Within DFT-LDA, Ge4SiC3 (space group Pmm2) (at 8 GPa) is found to have a computed band gap of 0.00 eV.
KLiTlAs (space group R3m) was studied in DFT (PBEsol), where its crystal density equals 4.883 g/cc, its mean nearest-neighbour distance equals 2.873 Å, its length of lattice vector a equals 4.379 Å, its lattice parameter c equals 19.99 Å and its average As-site bond length (3 nearest neighbors) equals 2.529 Å.